Within r²SCAN+rVV10, octafluorocyclobutane adsorbed on Si(100)-(2×1), with one OH and one H on each dimer, and every OH on the same side of the row (not dissociated, surface concentration 0.85E14 cm-2) is found to have a deformation energy of the surface of 0.05 eV, a molecular deformation energy on adsorption of 0.01 eV, an interaction energy (E_int) of the distorted fragments, adsorbate and surface of -0.45 eV and a non-local dispersion part of the adsorption energy of -0.28 eV.
Cd(C) in 4H-SiC (lattice site of multiplicity 2 and Wyckoff letter b, bonded to 4 Si, bond lengths averaging 1.88 Å) was studied in HSE06 (remark: the host's gap may be too narrow), where its ε(+/0) − Ev equals 1.85 eV, its Ec − ε(+/0) equals 1.29 eV, its ε(0/−) − Ev equals 2.60 eV and its Ec − ε(0/−) equals 0.54 eV.
A freestanding 0.8 nm thick membrane with (110) surface orientation, made of CoAl (Pm-3m, No. 221) (slab of 4 atomic layers, ordered N adlayer (8.9 atoms/nm²) on the top surface) was studied in r²SCAN on rescaled PBEsol geometries (remark: not checked against measurements), where its energy of adsorption per nitrogen atom from 1/2 N2, negative when bound, neglecting zero-point vibrations equals 0.22 eV.
Within rev-vdW-DF2//r²SCAN+rVV10, the reaction MoOCl4 → MoOCl3* + Cl* at a full inhibitor layer of trimethoxy(propyl)silane (bound by Si(nPr)(OMe)3 → SiC5H13O2* + CH2O* + ½ H2; 2.0 per nm²) on clean (110) surface of tungsten (simulation cell cross-section 1.48 nm²) (remark: not checked against measurements; the adsorbed precursor is ionized, so this holds only at about one per cell; the inhibitors move aside, over an unknown barrier) is found to have a reaction barrier from the adsorbed state of 0.50 eV.
Within r²SCAN+rVV10, a metal-ferroelectric-metal stack of (001)-oriented P4mm BaTiO3 and Al(001) electrodes at zero bias (16 cation planes thick, ending in TiO2 below and BaO above, fcc Al strained to fit the film, abrupt single-domain model, polarized toward the top interface, polarity named as it started, at the interface that the polarization points toward) (remark: not checked against measurements; the film lost most of its polarization as it relaxed; an electrode reconstructed) is found to have an interfacial O–Al contact density (O in the film, Al in the electrode) of 6.4 per nm², a shortest O(film)–Al(electrode) distance of 1.78 Å, an interatomic distance averaged over O(film)···Al(electrode) contacts of 1.78 Å, an interfacial Ba–Al contact density (Ba in the film, Al in the electrode) of 31.8 per nm², a shortest Ba(film)–Al(electrode) distance of 3.32 Å and an interatomic distance averaged over Ba(film)···Al(electrode) contacts of 3.57 Å.
A Zn atom (bonded to 5 O at 1.98 to 2.26 Å) in a-InGaZnO4 (cooling rate 3 K/ps) (melt-quench model no. 2, without defects) was studied in LAK on r²SCAN geometries (remark: such values missed their lab check; a learned potential made the glass), where its ⁶⁷Zn NMR quadrupolar coupling parameter C_Q equals 15.8 MHz.
Within PBEsol, D022 Al3Ta (I4/mmm, No. 139) (Strukturbericht D0_22) is found to have a length of lattice vector a of 3.8278 Å and a cell parameter along the c axis of 8.5004 Å. Experiment gives it a = 3.85 Å (TiAl3 type (DO22)).
Within ωB97M-V//r²SCAN+rVV10, the etch reaction 1/2 Ga2O3(s) + 3 HCl(g) + NH3(g) → GaCl3(NH3)(g) + 1.5 H2O(g) of Ga2O3(s) (C2/m) (remark: only r2SCAN+rVV10 has a lab check's verdict) is found to have a ΔE_rxn per atom removed (overall reaction) of -1.35 eV.
The reaction Si-O + H2O → Si-OH + H-O of one molecule with one Si-O bond in La2Si2O7 in non-crystalline form (for cleavage of an individual 1.61 Å Si–O bond chosen for a low-lying transition state, target Si bearing 4 O, departing O shared by 1 Si and 2 La at 115° and 144° to that bond) was studied in PBE0-D3(BJ) on r²SCAN+rVV10 geometries (remark: a learned potential made the glass; the highest of 2 saddles; the attacked bond doesn't fully break), where its calculated zone-center band gap of the transition-state supercell equals 6.70 eV.
the reaction MoF6* + SiH3* → MoF5* + SiH3F* on Si-terminated Mo3Si(110) was studied in RPBE//rev-vdW-DF2 (remark: DFT didn't follow the whole path; further bonds break past the saddle), where its ΔE‡ from the separately adsorbed reactants equals 1.07 eV.
La in place of Zr at the 180° domain wall on (100) in polar orthorhombic (Pca21) ZrO2 (with the tetragonal pattern reversed and the polar layers in register, charge -1, defect at (0, 0, 0) of the non-polar parent's cell, one defect per 51 Å² of wall) was studied in r²SCAN on r²SCAN+rVV10 geometries (remark: not checked against measurements; uncorrected for its images' field, which can attract the wall), where its binding energy of the defect to the domain wall, positive for attraction equals 0.365 eV and its magnitude of the defect energy difference between the two domains equals 0.000 eV.
dissociative ionization of gaseous AlFI into AlI + F⁺ + 2 e⁻ by electron impact was studied in B2GP-PLYP-D3(BJ)//ωB97X-D3(BJ) (remark: not checked against measurements), where its thermochemical threshold at 0 K equals 22.07 eV.
An inhibitor layer of (diethylamino)trimethylsilane (bound by SiMe3(NEt2) → SiC7H18N* + ½ H2) on clean (111) surface of copper (simulation cell cross-section 1.48 nm²) was studied in r²SCAN+rVV10 (remark: this method missed its lab check on layers' densities and losses; the full layer is unfavourable at 200 °C and 100 Pa; this layer may not form), where its full-layer coverage, until sites run out or further molecules gain over 0.5 eV less than the first equals 1.3 molecules per nm².
ruthenium thermal ALD on the Ru(0001) surface with alternating exposures to Ru(C6H6)(trimethylenemethane) and N2H4 (doses: 10 Pa for 2 s then 100 Pa for 10 s, with 5 s purges, tmm: trimethylenemethane) was studied in a mean-field microkinetic model on optB88-vdW//rev-vdW-DF2 (worse than guessing on published processes) (remark: this model missed its lab check; the model has no sink for the precursor's carbon, so any that stays limits growth; self-limited growth), where its net Ru gain per ALD cycle at a substrate temperature of 400 °C equals 3.0 atoms/nm².
Within r²SCAN+rVV10, calcium-doped Hf0.5Zr0.5O2 in the polar Pca2_1 phase, Ca on 3.12% of cation sites with compensating V_O on 1.56% of O sites (no applied stress, Zr16Hf15CaO63 quasirandom supercell (one configuration), homogeneous reversal via polar-spacer layer interchange) is found to have a mean displacement of the anion sublattice relative to the cation sublattice of 0.538 Å and an effective charge of an anion over its travel of -1.96 e.
Within r²SCAN ΔSCF on r²SCAN+rVV10 geometries, a surface O atom (bonded to Si, and to Si of the adsorbate; 0.3 Å below the adsorbate-free surface's top heavy atom) beside the adsorbed product of the step O-H* + SiMe3Cl → O-SiMe3* + HCl on α-cristobalite SiO2(101) with 4.9 single silanols per nm² (coverage 0.61 per nm²) (remark: its lab check passed, but had no case like this; the product may have lower forms) is found to have an O 1s BE (vs. E_vac of the adsorbate-free surface, one-point calibration to experiment) of 537.41 eV, an O 1s BE shift from the substrate signal of -0.56 eV, an initial-state contribution to the O 1s core-level shift relative to the substrate peak of -0.42 eV and a final-state relaxation term in BE(O 1s) − BE(substrate O 1s) of -0.14 eV.
the gas-phase dissociation nPr⁻ → C2H5⁻ + CH2 (parent molecule: propyl radical) was studied in ωB97M-V//ωB97X-D3(BJ) (remark: not checked against measurements; the ion is at best metastable), where its dissociation energy at 0 K equals 4.37 eV.
The reaction SiHCl3(g) → SiHCl2* + Cl* (dissociative adsorption; the two halves go to facing atoms of two dimer rows) at whichever two nearby dimer atoms give the lowest path (bare Si and bare Si) on clean Ge(001)-(2×1) surface with Si as the topmost atomic layer (periodic surface cell, 2.56 nm²) was studied in r²SCAN+rVV10 (remark: this method missed its lab check on barriers; a barrierless path may exist), where its energy barrier measured from the adsorbed state equals 0.17 eV, its apparent barrier referenced to separated reactants equals -0.31 eV, its reverse barrier equals 1.55 eV and its maximum uphill energy along the reaction pathway, from any state to any later one equals 0.17 eV.
the breaking of the B-O bond of [BF(OH)2-OH]⁻ with HF as the aqueous etchant (with 3 extra water molecules treated explicitly, 1 mol L⁻¹ etchant, via a dissociative pathway) was studied in B3LYP-D4/C-PCM (remark: this method missed its lab check), where its rise in G at 25 °C evaluated between the same two points as the ωB97M-V barrier equals 35.7 kJ mol⁻¹.
Within rev-vdW-DF2//r²SCAN+rVV10, HBr-adsorbed AlN(10-10) (surface density 9.7 HBr nm⁻², no preadsorbed species) (0.93 nm^2 surface supercell) (remark: a rebuilt layer, which a real surface needn't reach) is found to have a ΔE_vac vs. the unmodified surface (referenced to the potential deep in the slab) of 2.56 eV.
the reaction SiClF* → SiCl* + F* on Si-terminated tetragonal WSi2(112) was studied in harmonic transition-state theory on optB88-vdW//rev-vdW-DF2 (remark: the same calculation in rev-vdW-DF2 missed its lab check on barriers), where its log10 k_fwd (s⁻¹) at 200 °C equals 4.7, its log10 k_fwd (s⁻¹) at 300 °C equals 6.1, its log10 k_fwd (s⁻¹) at 400 °C equals 7.1 and its log10 of the reverse rate coefficient in s⁻¹ per surface site at 300 °C, for unit coverages of the reacting species equals 4.2.
adsorbed CH3N on Ni(111) was studied in rev-vdW-DF2, where its closest N(ads)–Ni(surf) contact equals 1.83 Å, its d(C–H) in the adsorbate equals 1.10 Å and its d(C–N) in the adsorbate equals 1.46 Å.
Within binary-encounter-Bethe (BEB) theory on Hartree-Fock orbitals with an ωB97M-V threshold, gaseous Co(OAc) (name: (acetato)cobalt) (remark: not checked against measurements; Hartree-Fock's electronic state may differ from DFT's) is found to have a maximum total ionisation cross section by electron impact of 9.61 Å² and a position of the maximum in the electron ionisation cross-section of 91 eV.
Within ωB97M-V//ωB97X-D3(BJ), the gas-phase ion-pair formation e⁻ + AsH2(OSiMe3) → AsH(OSiMe3)⁺ + H⁻ + e⁻ (remark: not checked against measurements) is found to have a thermochemical threshold at 0 K of 9.74 eV.